Computed values

bare (0001)-oriented ruthenium surface, Cl atom (bonded to 3 Ru of the surface) of reacted BCl3 (split into BCl2 (on Ru) and Cl (on Ru)), coverage 0.99 × 10¹⁴ cm⁻² by r²SCAN+rVV10 (remark: other products may be lower) -> shortest Cl–Ru_surf bond distance 2.46 angstrom, longest Cl–Ru bond length to the surface 2.49 angstrom, height z (z = 0 at the top heavy atom of the adsorbate-free surface) 1.9 angstrom